At the r2SCAN level, tetragonal LiMgPd2Sb2 (I-42d, tetragonal) shows a cell volume per atom of 20.2 Å3/atom.

According to r²SCAN+rVV10, hexagonal Tl3PO3S (P63, hexagonal) has a cell volume per atom of 21.7 Å3/atom.

At the r2SCAN level, monoclinic Sr7W4O19 (C2/m, monoclinic) shows a formation energy of -2.95 eV/atom.

According to r²SCAN+rVV10, cubic Rb4Au3Br (Im-3m, cubic) has a crystal density of 6.33 g/cm³, a formation energy with respect to competing phases of 25 meV atom⁻¹ and a cohesive energy of 2.70 eV/atom.

At the r2SCAN level, rock-salt BN shows a magnetization M of 0.00 μB per atom.

According to r²SCAN+rVV10, orthorhombic Sr3P4 (Fdd2, orthorhombic) has a formation energy of -1.16 eV/atom.

According to r²SCAN+rVV10, harmonic, orthorhombic RbKPdP2 (Cmcm, orthorhombic) (element: Rb) has a lowest Γ-point optical phonon frequency (r2SCAN, negative if imaginary) of 61 cm⁻¹, a r2SCAN maximum zone-center phonon frequency without the nonanalytic correction of 505 cm⁻¹, a lowest phonon frequency at cell-doubling wave vectors from r2SCAN (negative values denote imaginary modes) of 41 cm⁻¹, a most negative vibrational frequency with the r2SCAN meta-GGA (0 if all frequencies are real) of 0 cm⁻¹, a phonon cutoff frequency from r2SCAN of 506 cm⁻¹ and a first moment of the normalized r2SCAN phonon density of states of 160 cm⁻¹.

At the Boltzmann equation in r²SCAN level, La2ZnPtO6 (P21/c) shows a BTE-calculated mean phonon thermal conductivity κph at 300 K using the r²SCAN functional of 4.06 W/m-K.